DFT results

alpha-Al2O3, substitutional beryllium on the aluminum site, charge 0, spin 1/2, about C1 symmetry, nucleus: Al with 6 O at 1.82 to 1.97 Å, 1.87 Å from the atom with the most spin by DD-PBE0 on HSE06 geometries → quadrupole coupling constant C_Q(²⁷Al) -2.30 MHz, site spin magnetisation (Voronoi-cell integration) -0.008 electrons
wurtzite AlN (P63mc), Ti on Al's site next to Y on Al's site, charge -1, spin 1, about Cs symmetry, nucleus: Al with 4 N at 1.81 to 1.92 Å, 3.32 Å from the atom with the most spin, mean of 2 alike by HSE (remark: the sign means little, as η is near 1) → quadrupole coupling constant C_Q(²⁷Al) 5.93 MHz, η_EFG 0.97
Hf1 O4 Zr1 (Pc), substitutional aluminum on the zirconium site neighboring hydrogen at an interstitial site, polar orthorhombic phase, Hf and Zr in alternate (001) planes, charge -1, spin 1/2, about C1 symmetry, nucleus: Al with 6 O at 1.88 to 2.04 Å, part of the defect, 3.91 Å from the atom with the most spin by PBEsol on HSE06 geometries (remark: this charge is never the stable one) → quadrupole coupling constant C_Q(²⁷Al) 3.10 MHz, site spin magnetisation (Voronoi-cell integration) 0.000 electrons